Computed values

LAK on r2SCAN geometries predicts that an In atom (bonded to 4 O at 2.05 to 2.10 Å) in amorphous InGaZnO4 of low density (5.24 g/cm³) (defect-free, quenched sample 5) (remark: such values missed their lab check, which had only other elements; a learned potential made the glass) has a ¹¹⁵In nuclear quadrupole coupling constant (C_Q) of 297 MHz.
HSE06 on r2SCAN geometries predicts that an In atom (bonded to 6 O at 2.14 to 2.31 Å) in amorphous ternary oxide containing indium and zinc in a mole ratio of 5 to 1 (quenched sample no. 2, free of defects) (remark: such values missed their lab check, which had only other elements; a learned potential made the glass; the sign means little, as η is near 1) has a ¹¹⁵In nuclear quadrupole coupling constant (C_Q) of -189 MHz.
r2SCAN with semicore states gives an In atom (bonded to 5 O at 2.04 to 2.40 Å) in amorphous InGaZnO_x (In/Ga/Zn molar ratio 4/2/3) (quenched sample no. 4, free of defects) (remark: such values missed their lab check, which had only other elements; a learned potential made the glass) a ¹¹⁵In nuclear quadrupole coupling constant (C_Q) of 268 MHz.
r2SCAN predicts that an In atom (bonded to 6 O; 3.20 Å from the defect) at interstitial H (charge +1; as a hydroxyl; nearest metals In at 2.6 Å, In at 2.6 Å, In at 2.9 Å, In at 3.0 Å and In at 3.2 Å) in amorphous In2O3 (a-In2O3) (remark: such values missed their lab check, which had only other elements; a learned potential made the glass) has a ¹¹⁵In nuclear quadrupole coupling constant (C_Q) of 109 MHz and a η_Q of 0.29.
LAK on r2SCAN geometries gives an In atom (bonded to 5 O at 2.04 to 2.16 Å) in amorphous In-Ga-Zn oxide (In:Ga:Zn = 4:1:1) (defect-free, quenched sample 1) (remark: such values missed their lab check, which had only other elements; a learned potential made the glass) a ¹¹⁵In nuclear quadrupole coupling constant (C_Q) of 154 MHz.